Calculated properties

the transition state of the gas-phase protolysis ScCp2Cl + N2H4 → Sc(NH2NH)CpCl + CpH, singlet path by ωB97X-D3(BJ) => d(H–C) of the forming bond 1.31 Å, MBO(H···C) for the bond being formed 0.58